| compound | system | method | remark | adsorbate-induced VL shift vs. the surface before adsorption [eV] |
|---|---|---|---|---|
| α-cristobalite SiO2(101) with 2.4 OSiMe3 and 2.4 OH per nm² | intact adsorbed acetic acid, coverage 0.61 per nm² | r2SCAN on r2SCAN+rVV10 geometries | one of several forms of this termination; at best metastable, as a reacted form is lower | -0.19 |